Cl_i in a-In-Ga-Zn-O (In:Ga:Zn = 4:1:1), EF at the CBM, referenced to ½Cl2; DD-PBE0 (remark: a learned potential made the glass; not checked against measurements); root-mean-square deviation of the formation energy from its site average, charge -1 0.40 eV
amorphous HfO2 with 6.7 OH per nm², reaction InMe3 → InMe2* + Me* (InMe3 = trimethylindium), 1.19 nm² cell; ωB97M-V//r2SCAN+rVV10 (remark: r2SCAN+rVV10 missed its lab check on barriers; one patch of a glass that a learned potential made; the saddle may be that of another motion); activation barrier from the adsorbed state 0.39 eV; ΔETS (vs. separated reactants) -0.87 eV
aqueous conversion of [Ga(C2H3O2)(H2O)5]²⁺ (octahedral, singlet, ligand bound by 1 carboxyl O) to [Ga(C2H3O2)(H2O)4]²⁺ (octahedral, singlet, ligand bound by 2 carboxyl O), balanced by liquid water; ligand, in any protonation state: acetate; LC-ωPBE-D3(BJ)/SMD//B3LYP-D4 with no outer waters (remark: not checked against measurements); Gibbs energy change under standard-state conditions at 25 °C 12.4 kJ/mol
reaction H2O2 + SiH(SiH3)(OSiH3)2 → H2O + SiH(OSiH3)3 in aqueous solution, purely implicit solvation in pure water, undissociated molecules at 1 M; LC-ωPBE-D3(BJ)/SMD//B3LYP-D4 (remark: checked against only a few measurements); reaction free energy at 25 °C -540.3 kJ/mol
reactant complex of the gas-phase abstraction MoH2Cp2 + Cl → MoHCp2 + HCl, spin doublet; r2SCAN-D4//ωB97X-D3(BJ) (remark: not checked against measurements); enthalpy change from the free reactants at 298 K -167.6 kJ/mol
the aqueous cleavage of the Ge-Si bond of GeH2(SiH3)-SiH3 (a cluster model of SiGe) by HCl, 3 further explicit waters, etchant at 1 mol/L, its parts already together, direct path with no adduct; ωB97M-V/SMD//B3LYP-D4 (remark: this method missed its lab check; ωB97M-V's barriers for Ge and SiGe are far above those from measured etch rates); gas-phase electronic contribution to the activation free energy at 25 °C 112.7 kJ/mol; implicit-solvent correction to the activation free energy at 25 °C 11.4 kJ/mol; ZPE contribution to ΔG‡ at 25 °C -11.4 kJ/mol; ΔH‡_thermal (25 °C, excl. ZPE) 7.9 kJ/mol; -TΔS term in the Gibbs free energy barrier at 25 °C 31.9 kJ/mol
am-InGaZnO4 with a surface OH concentration of 6.9 per nm², surface O atom (bonded to Ga and In, and to In of the adsorbate; 0.5 Å below the adsorbate-free surface's top heavy atom) beside the adsorbed product of the step O-H* + In(acac)3 → O-In(acac)2* + Hacac, surface coverage 0.86 nm⁻²; r2SCAN+rVV10 (remark: one small patch, and a learned potential made the glass; the surface is metastable, as it has a lower form; the product may have lower forms); O–Ga bond length 1.88 Å; O–In bond length 2.04 Å; length of the O-In bond to the adsorbed species 2.09 Å
β-Ga2O3 (space group C2/m), N on O's site, on the O site with 4 Ga neighbours at a mean 2.01 Å, net spin 1 μB at charge 0 and 0 μB at charge -1, in a metastable form at charge 0; DD-r2SCAN + one-dimensional multiphonon theory with HSE06 coupling (remark: such values missed their lab check badly, and real capture can be far faster); σn(T = 300 K) for direct multiphonon capture of an electron at a defect of charge 0 6.6e-19 cm²
In-Ga-Zn oxide (amorphous, 2:1:1 metal atomic ratio), In atom (bonded to 5 O; to 4 O without the defect; 2.53 Å from the defect) at interstitial H (charge -1; as a hydroxyl; nearest metals In at 2.5 Å, In at 2.7 Å, Zn at 2.7 Å, In at 2.8 Å and Ga at 3.0 Å); DFT-r2SCAN (remark: such values missed their lab check, which had only other elements; a learned potential made the glass; metals trap two of the electrons, and in HSE06 such forms are almost never as stable as charge +1; includes a lasting rearrangement of the glass); ¹¹⁵In nuclear quadrupole coupling constant (C_Q) 141 MHz; quadrupole asymmetry parameter η 0.49
isolated slab with 5 metal-atom layers built from bulk ferroelectric Pca21 ZrO2 in the (111) orientation, polar c axis, coverage of 3 NH3 per 46 Å² on each face; r2SCAN+rVV10 (remark: not checked against measurements); average bond length of 4-fold coordinated O at the positive polar surface 2.21 Å; average Bader charge on O atoms bonded to 4 cations at the positively polarized surface -1.36 e
hexagonal SiC (space group P63mc), O_C at the C core of the basal-plane 30° Shockley partial dislocation, 4H polytype, Burgers vector 1/3⟨1-100⟩, line along ⟨11-20⟩, glide plane (0001), core structure: glide set, with its core atoms paired along the line, one defect per 12.3 Å of line; DFT-r2SCAN (remark: this method missed its lab check in Si); Eb to the dislocation (Eb > 0 attractive), EF − E_VBM = 0.44 eV 2.61 eV; Eb to the dislocation (Eb > 0 attractive), EF − E_VBM = 1.85 eV 4.74 eV
SiH2I2* on Si-terminated TaSi2(10-12); r2SCAN+rVV10//rev-vdW-DF2 (remark: the same calculation in rev-vdW-DF2 missed its lab check on binding energies; some starts fell apart, so it may be short-lived); G_ads (harmonic), 10 Pa, 200 °C 0.14 eV; G_ads (harmonic), 10 Pa, 300 °C 0.39 eV; G_ads (harmonic), 10 Pa, 400 °C 0.65 eV
the reaction Rh(CH2CHCH2)(CO)2(g) + 1/4 O2(g) → Rh(s) + 5/6 CH3CHCH2(g) + 5/2 CO(g); RPBE//rev-vdW-DF2 (remark: this method missed its lab check, putting depositions too far uphill); reaction energy from total electronic energies 0.43 eV; free energy of reaction, ΔGr, at 200 °C and a partial pressure of 1 bar for each gas -1.11 eV; free energy of reaction, ΔGr, at 300 °C and a partial pressure of 1 bar for each gas -1.40 eV; free energy of reaction, ΔGr, at 400 °C and a partial pressure of 1 bar for each gas -1.69 eV
•Si≡C3 defect near the Al2O3/4H-SiC(0001) interface, 0.9 Å into the 4H-SiC from interface 1, the Si face, (0001), of 4H-SiC against Al2O3, total charge +1, reaction: among the atoms of Si-H + H in a bond of the channel, a step that breaks C-H, Si-H and Al-O and forms O-H; HISS (remark: one path at one site in one model; a more direct path may be much lower; an end point may not be fully relaxed; more than one step, with one saddle converged; not checked against measurements); energy of the transition state relative to the neutral dangling bond alone, H2 in the gas and a hole at the valence edge of 4H-SiC -1.37 eV
CH3NH2 adsorbed on Sc/Si-terminated ScSi(010) (axes c < a < b); r2SCAN+rVV10//rev-vdW-DF2 (remark: the same calculation in rev-vdW-DF2 missed its lab check; the program warned about an electronic state); adsorption energy E_ads (negative = bound) -1.23 eV; formation energy taking CH4(g), NH3(g) and H2(g) as reference states -0.08 eV
amorphous GaZnO_x (Ga/Zn = 1/1), Ga atom (bonded to 5 O at 1.82 to 2.32 Å), quenched, defect-free, sample ID 1; DFT-r2SCAN (remark: such values missed their lab check; a learned potential made the glass); ⁷¹Ga C_Q -25.9 MHz; quadrupole asymmetry parameter η 0.60
reaction Al(CH3)3* → Al(CH3)2* + CH3* on Al/Ni-terminated NiAl(110) precovered with 1.2 iPr-amd per nm², 1.64 nm² cell, iPr-amd: N,N'-diisopropylacetamidinate; harmonic transition-state theory on RPBE//rev-vdW-DF2 (remark: the saddle has no imaginary mode on a rigid slab; may be too fast, as any rise to the separated fragments isn't counted); log10 of the reactive uptake coefficient at 300 °C, excluding site blocking by the layer -19.7
rutile PdO2; rev-vdW-DF2 (remark: not checked against measurements; counts from a falsely ferromagnetic state of an element; has imaginary modes; open d shells are described poorly without a U); Gibbs free energy of formation at 200 °C from solid Pd and O2 gas at 1 bar (harmonic approximation) -0.149 eV per atom; Gibbs free energy of formation at 300 °C from solid Pd and O2 gas at 1 bar (harmonic approximation) -0.094 eV per atom; Gibbs free energy of formation at 400 °C from solid Pd and O2 gas at 1 bar (harmonic approximation) -0.040 eV per atom
gas-phase reaction HfCl3(OiPr) → HfCl3(OH) + propene; PBE0-D3(BJ); imaginary frequency of the transition state (absolute value) 1158 cm-1; interatomic distance between carbon and hydrogen in the transition state, for the bond that breaks 1.217 Å; interatomic distance between oxygen and carbon in the transition state, for the bond that breaks 2.250 Å; r‡(O···H), forming 1.540 Å
aqueous hydrolysis step [Si(C3H2O4)(OH)3]⁻ + H2O → [Si(C3H2O4)(OH)4]²⁻ + H⁺, ligand, in any protonation state: malonate; r2SCAN-D4/SMD//B3LYP-D4 with 12 explicit outer waters (remark: the same calculation in ωB97M-V/SMD missed its lab check; the method's mean absolute error on like measurements is 2.6 log units; a species often fell apart among outer waters); acid dissociation constant (pKa) at 25 °C 8.3
gas-phase reaction ScCp2(SiH3) → ScCp2 + SiH3; ωB97M-V//PBE0-D3(BJ) (remark: not checked against measurements); ΔH_diss(298 K) of the bond 241.6 kJ/mol; reaction Gibbs free energy at 298 K and 1 bar 196 kJ/mol; reaction Gibbs free energy at 500 K and 1 bar 164 kJ/mol; reaction Gibbs free energy at 700 K and 1 bar 133 kJ/mol
Ti-doped monoclinic ZrO2 (P21/c) with 12.5% of cation sites substituted, epitaxially strained to the (111) plane of the polar phase at 0% biaxial strain, in its own lowest-energy orientation, single Zr28Ti4O64 SQS; DFT-r2SCAN (remark: not checked against measurements; the monoclinic phase is strongly distorted); shortest edge length of the pseudo-cubic unit cell 5.072 Å; intermediate pseudocubic lattice parameter 5.168 Å; largest pseudocubic lattice parameter 5.414 Å
OH/H-terminated Si(100)-(2×1) (one of each per dimer, all OH on the same side of the dimer row), Zr atom (bonded to 4 N, and to O of the surface) of intact adsorbed Zr(NMe2)4, surface coverage 0.85 nm⁻²; r2SCAN ΔSCF on r2SCAN+rVV10 geometries (remark: not checked against measurements; at best metastable, as a reacted form is lower; less sure for a transition metal in a compound); core-level Zr 3d5/2 binding-energy shift (relative to Zr bonded to 4 N in gaseous Zr(NMe2)4) -0.50 eV; initial-state part of the Zr 3d5/2 shift (relative to Zr bonded to 4 N in gaseous Zr(NMe2)4) 0.55 eV; final-state (screening) part of the Zr 3d5/2 shift (relative to Zr bonded to 4 N in gaseous Zr(NMe2)4) -1.05 eV
hcp Zn (space group P63/mmc), r2SCAN structure; DFT-PBEsol; average Fermi velocity 15.8 ×10⁵ m/s
gaseous trifluoromethane (CHF3), F atom (bonded to C; one of 3 alike), free gas-phase molecule; r2SCAN on r2SCAN+rVV10 geometries; ground-state q_Bader(F) -0.66 e; Bader charge on F in the core-hole state, including the charge of the hole 0.09 e
bare Mo(110) surface, reaction Ta(NMe2)5 → Ta(NMe2)4* + NMe2* (Ta(NMe2)5 = pentakis(dimethylamido)tantalum), simulation cell cross-section 1.12 nm²; r2SCAN+rVV10 (remark: the saddle covers only part of the step); Bader charge of the reacting Ta atom at the transition state 2.63 e; Bader charge of the reacting N atom at the transition state -1.25 e
gaseous RuOF4; ωB97M(2)//PBE0-D3(BJ); energy of the triplet relative to the singlet 45.7 kJ/mol
GaAs (F-43m) with N on 6.25% of the As sites (1.4×10²¹ cm⁻³), periodic array of neutral dopants, at the undoped r2SCAN lattice, no spin-orbit coupling; LAK on r2SCAN geometries (remark: not checked against measurements); VBM energy of the doped crystal relative to the pristine VBM, after alignment at the host cores -0.071 eV; VBM spectral weight 90 %; N share of the VB edge 2.6 %; doping-induced conduction band edge shift (aligned at the host cores) -0.816 eV; CBM spectral weight 70 %; fraction of the conduction band edge state on nitrogen 6.6 %
α-Al2O3(0001), hydroxylated, 15.3 bridging OH groups/nm², reaction O-H* + O-SiHCl2* → (O)2SiHCl* + HCl (later ligand exchange; following O-H* + SiHCl3 → O-SiHCl2* + HCl; the grafted Si is bonded to one O of the surface), periodic surface cell, 1.37 nm²; transition-state theory on rev-vdW-DF2//r2SCAN+rVV10 (remark: r2SCAN+rVV10 missed its lab check on barriers; the products lie above the transition state); decadic logarithm of the kinetic constant for passing over the barrier, k in s⁻¹, at 100 °C 6.8; decadic logarithm of the kinetic constant for passing over the barrier, k in s⁻¹, at 200 °C 8.0; decadic logarithm of the kinetic constant for passing over the barrier, k in s⁻¹, at 300 °C 8.7; decadic logarithm of the kinetic constant for passing over the barrier, k in s⁻¹, at 400 °C 9.3
AlN, Mn incorporated on the Al sublattice; DD-RSH-CAM (remark: less sure for a partly filled d or f shell; this method missed its lab check); (2+/+) CTL above the VBM 0.61 eV; (2+/+) CTL below the CBM 5.79 eV; (+/0) CTL above the VBM 1.28 eV; (+/0) CTL below the CBM 5.12 eV; (0/-) CTL above the VBM 2.38 eV; (0/-) CTL below the CBM 4.02 eV; vs expt.: AlN (P63mc): defect level above the valence band = 2.6 eV (for Mn, deep acceptor, photoionization absorption bands)
a-Al2O3 on a-InGaZnO4, O atom (bonded to 2 Al at 1.70 to 1.77 Å with an angle of 133°; 2.2 Å from the defect's centre; 2.2 Å into the amorphous Al2O3 from the interface) at an O vacancy (charge 0; 0.4 Å into the amorphous Al2O3 from the interface) in a stack; HSE06 ΔSCF (remark: atoms' shifts narrowly missed their lab check; one small model of the interface; includes a wider rearrangement of the stack; not converged with the cell's size); XPS binding-energy shift of O 1s from the same atom's defect-free value -0.85 eV
ligand transfer from Al(CH3CH(CH2)CH3)3Cl* to Ta(CH3)3Cl* giving Al(CH3CH(CH2)CH3)2Cl* and Ta(CH3CH(CH2)CH3)(CH3)3Cl* on Al-terminated Al3Ta(110); optB88-vdW//rev-vdW-DF2 (remark: this method puts whole depositions too far uphill; a pose with a barely broken bond is lower); reaction energy at infinite separation of the adsorbed species 0.78 eV